DFT results

When CsEr2Cu3S5 in Cmcm is calculated with r2SCAN, the hole effective mass along the c axis is 0.85 m_e, the mh* (∥ a) is 1.9 m_e and the b-axis hole effective mass is 7.1 m_e.

When MgInGaTe4 in I-4 is calculated with r2SCAN+rVV10, the mh (∥ ab) is 0.68 m_e and the hole effective mass along the c axis is 0.73 m_e.

When NaLiBeF4 in Pnma is calculated with r2SCAN, the hull distance is 0.0 meV atom⁻¹, the cohesive energy per atom is 4.72 eV/atom and the density ρ is 2.54 g/cc.

We ran r2SCAN on TaNb2Mn9 in R-3m and found that its DOS at the Fermi level is 0.75 per eV per atom.

When Ba2S in P4/nmm is calculated with r2SCAN+rVV10, the shortest Ba–S bond length is 3.13 Å.

We ran r2SCAN on double perovskite Ca2LaRuO6 and found that its magnetic moment is 0.00 μ_B/atom.

When PdPtGe2 in Pmn21 is calculated with r2SCAN, the stiffness matrix element C44 is 87.2 GPa, the stiffness matrix element C55 is 67.2 GPa and the stiffness matrix element C66 is 71.6 GPa.

We ran r2SCAN+rVV10 on LiAg2RhBr6 in R3 and found that its electric field gradient Vzz at Li is 0.033 ×10²¹ V/m², its quadrupole asymmetry parameter for lithium is 0.00, its Li NQCC (absolute value) is 0.032 MHz, its highest Li NQR frequency is 0.016 MHz, its electric field gradient Vzz at Rh is 1.04 ×10²¹ V/m² and its quadrupole asymmetry parameter for rhodium is 0.00.

We ran r2SCAN on Mg2Cu2Au3 in Cmmm and found that its electric field gradient Vzz at Mg is -0.37 ×10²¹ V/m², its quadrupole asymmetry parameter for magnesium is 0.36, its Mg NQCC (absolute value) is 1.80 MHz, its highest Mg NQR frequency is 0.526 MHz, its electric field gradient Vzz at Cu is -1.80 ×10²¹ V/m² and its quadrupole asymmetry parameter for copper is 0.33.

We ran r2SCAN on ScNi2Sb2 in P4/nmm and found that its Sb 5p orbital occupancy per atom is 3.7 and its centre of gravity of the occupied Sb 5p states with respect to the Fermi energy is -4.21 eV.

We ran r2SCAN+rVV10 shifted to the HSE06 gap on CsVH2Br8 in P-1 and found that its theoretical optical absorption onset relative to Eg is 0.03 eV, its threshold energy for direct absorption of 10 per micrometer is 1.45 eV, its direct absorption coefficient at 589 nm is 29 per μm and its maximum theoretical PV efficiency for a 0.5-micrometer-thick absorber (direct absorption only) is 32.5 %.

When C10H4Fe2O7S in P-1 is calculated with r2SCAN+rVV10, the me* is 27.00 m_e.

We ran r2SCAN on Rh3B2 in Fdd2 (remark: metallic, and in good metals electrons carry most of the heat) and found that its ratio of bulk modulus to shear modulus is 3.69, its speed of longitudinal sound waves is 5.91 km s⁻¹, its transverse speed of sound is 2.64 km s⁻¹, its average acoustic velocity is 2.98 km s⁻¹, its Debye temperature TD is 392 K and its glass limit of κ_lat is 1.2 W/m·K.

When Sc4PdPt2Ag in R-3m is calculated with r2SCAN, the reflectance trough wavelength is 450 nm and the reflectance at the dip minimum is 21 %.

When Sc6Ir5Pd in Cmmm is calculated with r2SCAN, the ρλ along the worst axis is 33.3 ×10⁻¹⁶ Ω m² and the transport spin polarization Pt is 9 %.

When RaGdF5 in C2/c is calculated with r2SCAN, the VBM offset between the two spin channels is 0.30 eV and the opposite-spin conduction band edge above the CBM is 1.00 eV.

We ran r2SCAN on Sc2Rh4ZnIn in P4/mmm and found that its CIE 1976 lightness is 74, its CIELAB a* is 9, its CIELAB yellow-blue coordinate b* is 4 and its CIELAB chroma C* is 10.

We ran r2SCAN on MgRu2Si in Cmcm and found that its CIE 1976 lightness is 81, its CIELAB a* is 1, its CIELAB yellow-blue coordinate b* is 4 and its CIELAB chroma C* is 4.

We ran r2SCAN on Mo2CuGa5 in Cmmm and found that its ρλ along the worst axis is 69.0 ×10⁻¹⁶ Ω m².

We ran r2SCAN+U on Ba3YFe2O9 in P3m1 and found that its me* is 8.00 m_e.

We ran r2SCAN+rVV10 on C8H12Cl2N2O2 in P-1 and found that its shortest C–H bond length is 1.08 Å, its shortest C–O bond length is 1.23 Å, its shortest C–N bond length is 1.35 Å and its shortest C–Cl bond length is 1.80 Å.

We ran r2SCAN on YPt4ZnAl2 in R-3m and found that its yttrium 4d density of states at the Fermi energy per eV per yttrium atom is 0.50, its platinum 5d density of states at the Fermi energy per eV per platinum atom is 0.15, its zinc 3d density of states at the Fermi energy per eV per zinc atom is 0.010 and its aluminum 3p density of states at the Fermi energy per eV per aluminum atom is 0.32.

When Be2GeSiN4 in I-4 is calculated with r2SCAN, the electric field gradient Vzz at Ge is -1.23 ×10²¹ V/m², the quadrupole asymmetry parameter for germanium is 0.00, the Ge NQCC (absolute value) is 5.82 MHz, the highest Ge NQR frequency is 0.969 MHz, the electric field gradient Vzz at Si is -0.016 ×10²¹ V/m² and the quadrupole asymmetry parameter for silicon is 0.00.

When Tl5PaTe5 in C2/m is calculated with r2SCAN+rVV10, the shortest Pa–Te bond length is 2.94 Å and the shortest Tl–Te bond length is 3.26 Å.